Within PBEsol, GeSc2Se2Te2 in C2 (C2 ordered phase) is found to have a ρ_calc of 5.353 g/cc, an average nearest-neighbor distance ⟨dNN⟩ of 2.666 Å, an a-axis length of 7.904 Å, a length of lattice vector b of 11.20 Å, a length of lattice vector c of 8.073 Å and a conventional unit cell angle β of 91.42 degrees.
Within PBEsol, L12 Pt3Ag in Pm-3m (+1.5% biaxial strain in the (110) plane) is found to have a ρ_calc of 18.52 g/cc, an average nearest-neighbor distance ⟨dNN⟩ of 2.748 Å, a shortest Ag–neighbor distance in the first coordination shell of 2.748 Å, a largest Ag–ligand distance in the first coordination shell of 2.827 Å and an out-of-plane strain ε⊥ for the (110) orientation of -1.357 %.
Nb2CSi in R-3m was studied in r2SCAN, where its ρ_calc equals 6.603 g/cc, its average nearest-neighbor distance ⟨dNN⟩ equals 2.328 Å, its a-axis length equals 3.204 Å, its length of lattice vector c equals 19.17 Å and its average Nb-site bond length (3 nearest neighbors) equals 2.191 Å.
ZrPb in Pm-3m was studied in PBEsol, where its ρ_calc equals 10.75 g/cc, its average nearest-neighbor distance ⟨dNN⟩ equals 3.105 Å, its a-axis length equals 3.585 Å and its average Zr-site bond length (8 nearest neighbors) equals 3.105 Å.
Sn3GePb2 in Imm2 was studied in PBE, where its ρ_calc equals 6.337 g/cc, its average nearest-neighbor distance ⟨dNN⟩ equals 2.852 Å, its a-axis length equals 4.674 Å, its length of lattice vector b equals 4.705 Å, its length of lattice vector c equals 20.10 Å and its average Pb-site bond length (4 nearest neighbors) equals 2.912 Å.
Mg3SeTe2 in P-3m1 was studied in PBEsol, where its ρ_calc equals 4.720 g/cc, its average nearest-neighbor distance ⟨dNN⟩ equals 2.859 Å, its a-axis length equals 4.072 Å, its length of lattice vector c equals 9.974 Å and its average Mg-site bond length (6 nearest neighbors) equals 2.880 Å.
Cu in I4/mmm was studied in LDA, where its ρ_calc equals 9.561 g/cc, its average nearest-neighbor distance ⟨dNN⟩ equals 2.433 Å, its a-axis length equals 2.886 Å, its length of lattice vector c equals 2.649 Å and its closest interatomic contact involving copper equals 2.433 Å. When Cu (fcc, Fm-3m) is measured, the density is 8.93 g/cm³.
TaMo in Cmmm was studied in PBEsol, where its ρ_calc equals 14.06 g/cc, its average nearest-neighbor distance ⟨dNN⟩ equals 2.733 Å, its a-axis length equals 3.196 Å, its length of lattice vector b equals 4.616 Å, its length of lattice vector c equals 4.433 Å and its average Ta-site bond length (8 nearest neighbors) equals 2.770 Å.
TiGe3Si2N8 in Pm was studied in PBEsol, where its ρ_calc equals 4.308 g/cc, its average nearest-neighbor distance ⟨dNN⟩ equals 1.785 Å, its a-axis length equals 7.912 Å, its length of lattice vector b equals 3.038 Å, its length of lattice vector c equals 7.924 Å and its conventional unit cell angle β equals 118.6 degrees.
Within rev-vdW-DF2, SbB2N3 in Cmcm (at 4 gigapascals) is found to have a ρ_calc of 4.754 g/cc, an average nearest-neighbor distance ⟨dNN⟩ of 1.551 Å and an average Sb-site bond length (2 nearest neighbors) of 2.007 Å.
SnTa2CGe2 in P3m1 was studied in rev-vdW-DF2, where its ρ_calc equals 9.249 g/cc, its average nearest-neighbor distance ⟨dNN⟩ equals 2.366 Å, its a-axis length equals 3.143 Å, its length of lattice vector c equals 13.39 Å and its mean first-shell distance at the Ta site equals 2.427 Å.
YAlInN3 in P3m1 was studied in PBEsol, where its ρ_calc equals 6.430 g/cc, its average nearest-neighbor distance ⟨dNN⟩ equals 2.235 Å, its a-axis length equals 3.232 Å, its length of lattice vector c equals 7.783 Å and its average Al-site bond length (6 nearest neighbors) equals 2.166 Å.
CaZnO2 in C2/m was studied in PBEsol, where its ρ_calc equals 4.862 g/cc, its a-axis length equals 5.425 Å, its length of lattice vector b equals 9.935 Å, its length of lattice vector c equals 5.424 Å, its conventional unit cell angle β equals 105.5 degrees and its average Ca-site bond length (6 nearest neighbors) equals 2.330 Å.
SiSn in Pm-3m (at 2 gigapascals) was studied in r2SCAN, where its ρ_calc equals 5.971 g/cc, its average nearest-neighbor distance ⟨dNN⟩ equals 2.982 Å and its closest interatomic contact involving tin equals 2.982 Å.
Within PBE, NiSnO3 in R-3 is found to have a ρ_calc of 6.509 g/cc, an average nearest-neighbor distance ⟨dNN⟩ of 2.067 Å, an a-axis length of 5.318 Å, a length of lattice vector c of 14.09 Å and an average Sn-site bond length (6 nearest neighbors) of 2.119 Å.
Within PBEsol, hexagonal NiTe is found to have a ρ_calc of 8.744 g/cc, an average nearest-neighbor distance ⟨dNN⟩ of 2.611 Å, an a-axis length of 3.973 Å, a length of lattice vector c of 5.176 Å and an average Ni-site bond length (8 nearest neighbors) of 2.622 Å. When NiTe (P63/mmc) is measured, the density is 8.37 g/cm³ (NiAs type, powder, X-ray density) and a = 3.96, c = 5.35 Å (NiAs type).
HfW2TiSi4 in Pmm2 (at 10 gigapascals) was studied in PBEsol, where its ρ_calc equals 10.22 g/cc, its average nearest-neighbor distance ⟨dNN⟩ equals 2.572 Å and its average W-site bond length (12 nearest neighbors) equals 2.734 Å.
Within PBE, CoRu in Pm-3m is found to have a ρ_calc of 10.63 g/cc, an average nearest-neighbor distance ⟨dNN⟩ of 2.532 Å, an a-axis length of 2.923 Å and an average Ru-site bond length (8 nearest neighbors) of 2.532 Å.
Within PBEsol, Hf3Fe6Sn2C in P-3m1 is found to have a ρ_calc of 11.55 g/cc, an average nearest-neighbor distance ⟨dNN⟩ of 2.423 Å, an a-axis length of 4.269 Å, a length of lattice vector c of 10.20 Å and a mean first-shell distance at the Hf site of 2.548 Å.
PbGe in I-4m2 was studied in PBE, where its ρ_calc equals 8.863 g/cc, its average nearest-neighbor distance ⟨dNN⟩ equals 2.972 Å, its a-axis length equals 5.726 Å, its length of lattice vector c equals 3.198 Å and its average Ge-site bond length (6 nearest neighbors) equals 3.048 Å.
Within PBE, TaCoCr in P3m1 is found to have a ρ_calc of 11.58 g/cc, an average nearest-neighbor distance ⟨dNN⟩ of 2.589 Å, an a-axis length of 4.216 Å, a length of lattice vector c of 2.719 Å and an average Cr-site bond length (8 nearest neighbors) of 2.632 Å.
Pb2ZrRuO6 in P4mm was studied in PBE, where its ρ_calc equals 8.486 g/cc, its average nearest-neighbor distance ⟨dNN⟩ equals 2.134 Å, its a-axis length equals 5.790 Å, its length of lattice vector c equals 4.102 Å and its mean first-shell distance at the Ru site equals 1.999 Å.
Re2SeTe3 in P3m1 was studied in rev-vdW-DF2, where its ρ_calc equals 9.445 g/cc, its average nearest-neighbor distance ⟨dNN⟩ equals 2.648 Å, its a-axis length equals 3.585 Å, its length of lattice vector c equals 13.18 Å and its average Re-site bond length (6 nearest neighbors) equals 2.662 Å.
V in Im-3m was studied in PBEsol, where its ρ_calc equals 6.481 g/cc, its average nearest-neighbor distance ⟨dNN⟩ equals 2.569 Å, its a-axis length equals 2.966 Å and its average V-site bond length (8 nearest neighbors) equals 2.569 Å. As measured, it has a density of 6.11 g/cm³ (bcc) and a = 3.03 Å (bcc).